Computed values

Within DFT-r2SCAN, an O atom (bonded to 3 In and 1 Ga; 3.45 Å from the defect) at an O vacancy (charge +2; the missing O was bonded to 1 In, 2 Ga and 1 Zn; nearest metals In at 1.9 Å, Ga at 2.2 Å, Zn at 2.2 Å, Ga at 2.3 Å and Zn at 2.9 Å) in amorphous phase of In-Ga-Zn-O with 2:1:1 cation stoichiometry (remark: such values missed their lab check; a learned potential made the glass) is found to have an electric quadrupole coupling constant C_Q of the O-17 nucleus of -2.00 MHz and an EFG asymmetry parameter η of 0.74.